[GGA-PBEsol] RhCo2Ni8 in #12: shortest distance from Ni to its first shell of neighbours = 2.413 Å, longest distance from Ni to its first shell of neighbours = 2.552 Å
[r2SCAN meta-GGA] Zr2PtNiSi4 in Pm: shortest distance from Ni to its first shell of neighbours = 2.377 Å, longest distance from Ni to its first shell of neighbours = 2.514 Å
[GGA-PBEsol] Ni2Fe in #10: shortest distance from Ni to its first shell of neighbours = 2.439 Å, longest distance from Ni to its first shell of neighbours = 2.494 Å
[r2SCAN meta-GGA] Co3Ni3Ge2Si4 in Pm: shortest distance from Ni to its first shell of neighbours = 2.308 Å, longest distance from Ni to its first shell of neighbours = 2.978 Å
[HSE06 hybrid DFT] wolframite-type nickel(II) molybdate: shortest distance from Ni to its first shell of neighbours = 2.043 Å, longest distance from Ni to its first shell of neighbours = 2.109 Å